DFT results

With r2SCAN, we obtain for Ca3Zn4Al2 in C2/m a (ρλ)_max (worst transport axis) of 23.9 ×10⁻¹⁶ Ω m².
Calculations on Ni₃ZnB in P6₃/mmc with r2SCAN yield a (ρλ)_max (worst transport axis) of 12.8 ×10⁻¹⁶ Ω m².
Calculations on Ba₂InGa₄Sn₃ in P4̄m2 with r2SCAN yield a (ρλ)_max (worst transport axis) of 196 ×10⁻¹⁶ Ω m².
With r2SCAN, we obtain for FeB-type MnB a (ρλ)_max (worst transport axis) of 26.1 ×10⁻¹⁶ Ω m² and a transport spin polarisation of -25 %.
Calculations on CaCr₃(BO₃)₄ in R32 with r²SCAN+U yield a (ρλ)_max (worst transport axis) of 98.2 ×10⁻¹⁶ Ω m² and a transport spin polarisation of 100 %.
Calculations on Sc₄CoCu₂Al in R3̄m with r2SCAN yield a (ρλ)_max (worst transport axis) of 16.7 ×10⁻¹⁶ Ω m² and a transport spin polarisation of 25 %.
Calculations on Rh₂Ir₃Cu in C2/c with r2SCAN yield a (ρλ)_max (worst transport axis) of 12.1 ×10⁻¹⁶ Ω m².
Calculations on CaAl₂ in Imma with r2SCAN yield a (ρλ)_max (worst transport axis) of 41.0 ×10⁻¹⁶ Ω m².
Calculations on Sc₂Mg₂PdPt₂Zn in P4̄m2 with r2SCAN yield a (ρλ)_max (worst transport axis) of 11.0 ×10⁻¹⁶ Ω m².
Calculations on Ca₈Pd₂Ga in Cm with r2SCAN yield a (ρλ)_max (worst transport axis) of 38.9 ×10⁻¹⁶ Ω m².
With r²SCAN+rVV10, we obtain for SnSb₇ in Pm a (ρλ)_max (worst transport axis) of 39.2 ×10⁻¹⁶ Ω m².
Calculations on LiHfAl₆ in P4/mmm with r2SCAN yield a (ρλ)_max (worst transport axis) of 12.5 ×10⁻¹⁶ Ω m².
With r2SCAN, we obtain for La₂Pd₃AlGe₄ in P4̄m2 a (ρλ)_max (worst transport axis) of 39.0 ×10⁻¹⁶ Ω m².
Calculations on La2Ag3Al in Cm with r2SCAN yield a (ρλ)_max (worst transport axis) of 29.8 ×10⁻¹⁶ Ω m².
With r2SCAN, we obtain for LaZrGe in I4/mmm a (ρλ)_max (worst transport axis) of 70.4 ×10⁻¹⁶ Ω m² and a transport spin polarisation of 26 %.
Calculations on Mg₂Ni₂AgZn₅ in P4/mbm with r2SCAN yield a (ρλ)_max (worst transport axis) of 13.0 ×10⁻¹⁶ Ω m².
With r2SCAN, we obtain for YPd₆In₅ in Cmmm a (ρλ)_max (worst transport axis) of 17.6 ×10⁻¹⁶ Ω m².
With r2SCAN, we obtain for YMg2As2 in P-3m1 a (ρλ)_max (worst transport axis) of 404 ×10⁻¹⁶ Ω m².
With r2SCAN, we obtain for Ba₃Cu₂Ga₃ in C2/m a (ρλ)_max (worst transport axis) of 37.5 ×10⁻¹⁶ Ω m².
Calculations on La2PdAl in R3m with r2SCAN yield a (ρλ)_max (worst transport axis) of 16.4 ×10⁻¹⁶ Ω m².
Calculations on Ca₂Pt₃CuAl₄ in P4̄m2 with r2SCAN yield a (ρλ)_max (worst transport axis) of 27.9 ×10⁻¹⁶ Ω m².
With r2SCAN, we obtain for Ba₂Au₆GaGe in Immm a (ρλ)_max (worst transport axis) of 21.9 ×10⁻¹⁶ Ω m².
Calculations on Sc6WBi2 in P-62m with r2SCAN yield a (ρλ)_max (worst transport axis) of 178 ×10⁻¹⁶ Ω m².
With r²SCAN+rVV10, we obtain for Sn₅BiSb₄ in I4/mmm a (ρλ)_max (worst transport axis) of 11.0 ×10⁻¹⁶ Ω m².